Calculated properties

Task: estimate the HSE06 result for Ca2ScAlSe5 (Cmc21).
Answer: electronic dielectric constant 6.03, refraction index 2.46, birefringence Δn 0.052, normal-incidence reflectivity from ε∞ 0.177 and electronic part of the polarisability (αel) 32.6 Å³ per formula unit

Q: What does HSE06 with spin–orbit coupling give for monoclinic Cu2HgSeSiTe3 (Cm, monoclinic)?
A: The intrinsic Seebeck coefficient at 300 K is -240 uV/K, the intrinsic Seebeck coefficient at 600 K is -201 uV/K and the intrinsic Seebeck coefficient at 900 K is -167 uV/K.